Computed values

In-Ga-O in the amorphous phase (In:Ga at. ratio 1:1), In atom (bonded to 5 O; to 6 O without the defect; 2.60 Å from the defect) at an O vacancy (charge +2; the missing O was bonded to 3 In and 1 Ga; nearest metals In at 2.1 Å, Ga at 2.2 Å, In at 2.3 Å, In at 2.6 Å and Ga at 3.4 Å) / LAK on r2SCAN geometries (remark: such values missed their lab check, which had only other elements; a learned potential made the glass) / QCC C_Q for In-115 177 MHz
amorphous In-Zn oxide (In:Zn = 5:1), In atom (bonded to 5 O; 3.70 Å from the defect) at an O vacancy (charge +2; the missing O was bonded to 3 In; nearest metals In at 2.3 Å, In at 2.4 Å, In at 2.4 Å, In at 3.2 Å and In at 3.5 Å) / HSE06 on r2SCAN geometries (remark: such values missed their lab check, which had only other elements; a learned potential made the glass) / QCC C_Q for In-115 217 MHz
low-density amorphous structure of InGaZnO$_{4}$ at 5.53 grams per cubic centimetre, In atom (bonded to 6 O; 3.59 Å from the defect) at interstitial H (charge +1; as a hydroxyl; nearest metals Zn at 2.4 Å, Ga at 2.7 Å, Zn at 2.8 Å, Ga at 2.8 Å and Zn at 2.9 Å) / HSE06 on r2SCAN geometries (remark: such values missed their lab check, which had only other elements; a learned potential made the glass) / QCC C_Q for In-115 187 MHz
amorphous InGaZnO_x (In/Ga/Zn molar ratio 3/1/2), In atom (bonded to 6 O; 3.96 Å from the defect) at interstitial H (charge -1; as H on metal; nearest metals Zn at 1.7 Å, In at 1.9 Å, In at 2.2 Å, In at 2.8 Å and In at 3.2 Å) / LAK on r2SCAN geometries (remark: such values missed their lab check, which had only other elements; a learned potential made the glass; usually not the lowest form at this charge; the sign means little, as η is near 1) / QCC C_Q for In-115 130 MHz
amorphous InGaZnO_x (In/Ga/Zn molar ratio 1/4/1), In atom (bonded to 5 O at 2.05 to 2.39 Å), defect-free, quenched sample 8 / HSE06 on r2SCAN geometries (remark: such values missed their lab check, which had only other elements; a learned potential made the glass) / QCC C_Q for In-115 -208 MHz
amorphous InGaZnO_x (In/Ga/Zn molar ratio 2/1/3), In atom (bonded to 6 O; 2.53 Å from the defect) at interstitial H (charge +1; as a hydroxyl; nearest metals Zn at 2.4 Å, Zn at 2.4 Å, In at 2.5 Å, In at 2.6 Å and In at 2.7 Å) / HSE06 on r2SCAN geometries (remark: such values missed their lab check, which had only other elements; a learned potential made the glass; the sign means little, as η is near 1) / QCC C_Q for In-115 -168 MHz
In-Ga-O in the amorphous phase (In:Ga at. ratio 2:1), In atom (bonded to 6 O; 2.55 Å from the defect) at interstitial H (charge -1; as a hydroxyl; nearest metals In at 2.5 Å, In at 2.7 Å, In at 2.7 Å, In at 2.7 Å and In at 2.8 Å) / HSE06 on r2SCAN geometries (remark: such values missed their lab check, which had only other elements; a learned potential made the glass; metals trap two of the electrons, and in HSE06 such forms are almost never as stable as charge +1; includes a lasting rearrangement of the glass) / QCC C_Q for In-115 -166 MHz
amorphous In-Ga-Zn oxide (In:Ga:Zn = 3:2:1), In atom (bonded to 6 O; 2.92 Å from the defect) at interstitial H (charge +1; as a hydroxyl; nearest metals Zn at 2.4 Å, Ga at 2.5 Å, Zn at 2.5 Å, In at 2.9 Å and In at 3.1 Å) / LAK on r2SCAN geometries (remark: such values missed their lab check, which had only other elements; a learned potential made the glass) / QCC C_Q for In-115 169 MHz
amorphous In-Ga-Zn oxide (In:Ga:Zn = 1:1:4), In atom (bonded to 4 O; to 5 O without the defect; 2.54 Å from the defect) at an O vacancy holding one H (charge +1; as H on metal; the missing O was bonded to 1 In, 1 Ga and 2 Zn; nearest metals Ga at 1.8 Å, Zn at 2.0 Å, In at 2.5 Å, Zn at 2.6 Å and Ga at 3.2 Å) / LAK on r2SCAN geometries (remark: such values missed their lab check, which had only other elements; a learned potential made the glass) / QCC C_Q for In-115 263 MHz
amorphous In-Ga oxide (In:Ga = 1:5), In atom (bonded to 6 O; 3.99 Å from the defect) at an O vacancy (charge +2; the missing O was bonded to 3 Ga; nearest metals Ga at 1.7 Å, Ga at 2.1 Å, Ga at 2.2 Å, Ga at 2.5 Å and Ga at 3.3 Å) / r2SCAN (remark: such values missed their lab check, which had only other elements; a learned potential made the glass) / QCC C_Q for In-115 -235 MHz / electric field gradient asymmetry parameter 0.50
amorphous InGaZnO_x (In/Ga/Zn molar ratio 10/1/1), In atom (bonded to 4 O; to 5 O without the defect; 3.34 Å from the defect) at an O vacancy (charge +2; the missing O was bonded to 2 In and 1 Zn; nearest metals In at 2.4 Å, Zn at 2.5 Å, In at 2.6 Å, In at 3.3 Å and In at 3.6 Å) / r2SCAN (remark: such values missed their lab check, which had only other elements; a learned potential made the glass; the structure isn't a minimum in HSE06; includes a lasting rearrangement of the glass) / QCC C_Q for In-115 202 MHz / electric field gradient asymmetry parameter 0.69
amorphous InGaZnO_x (In/Ga/Zn molar ratio 2/3/1), In atom (bonded to 5 O; 3.50 Å from the defect) at interstitial H (charge -1; as H on metal; nearest metals In at 2.0 Å, In at 2.0 Å, Ga at 2.6 Å, Zn at 3.2 Å and In at 3.3 Å) / r2SCAN (remark: such values missed their lab check, which had only other elements; a learned potential made the glass; usually not the lowest form at this charge) / QCC C_Q for In-115 -290 MHz / electric field gradient asymmetry parameter 0.65
amorphous In-Ga-Zn oxide (In:Ga:Zn = 3:1:1), In atom (bonded to 5 O; 3.36 Å from the defect) at an O vacancy (charge +2; the missing O was bonded to 2 In and 1 Ga; nearest metals Ga at 1.8 Å, In at 2.0 Å, In at 2.5 Å, In at 3.4 Å and Zn at 3.5 Å) / LAK on r2SCAN geometries (remark: such values missed their lab check, which had only other elements; a learned potential made the glass; includes a lasting rearrangement of the glass) / QCC C_Q for In-115 -134 MHz
amorphous In-Zn oxide (In:Zn = 2:1), In atom (bonded to 5 O at 2.07 to 2.34 Å), defect-free, quenched sample 8 / r2SCAN (remark: such values missed their lab check, which had only other elements; a learned potential made the glass) / QCC C_Q for In-115 -239 MHz / electric field gradient asymmetry parameter 0.19
amorphous InGaZnO_x (In/Ga/Zn molar ratio 5/1/3), In atom (bonded to 6 O; 2.61 Å from the defect) at two interstitial H from a split H2 (charge 0; as one H on metal and a hydroxyl; the metals nearest to either H are Zn at 1.7 Å, Zn at 2.0 Å, In at 2.5 Å, In at 2.6 Å and In at 2.6 Å) / r2SCAN (remark: such values missed their lab check, which had only other elements; a learned potential made the glass; the sign means little, as η is near 1) / QCC C_Q for In-115 163 MHz / electric field gradient asymmetry parameter 0.92
In-Zn-O in the amorphous phase (In:Zn at. ratio 1:1), In atom (bonded to 5 O; 2.57 Å from the defect) at interstitial H (charge +1; as a hydroxyl; nearest metals In at 2.6 Å, In at 2.7 Å, In at 2.8 Å, Zn at 3.0 Å and In at 3.1 Å) / LAK on r2SCAN geometries (remark: such values missed their lab check, which had only other elements; a learned potential made the glass) / QCC C_Q for In-115 300 MHz